First-principles data

| Formula | Case | Theory | Remark | ε(0/-1) above E_V of bixbyite In2O3 [eV] |
|---|---|---|---|---|
| Cu substituting for In close to the interface between amorphous Al2O3 and bixbyite In2O3(001) | distance to interface 1: 3.7 Å, bixbyite In2O3 side | DFT-r2SCAN | one site in one model; the same calculation in HSE06 missed its lab check | 1.34 |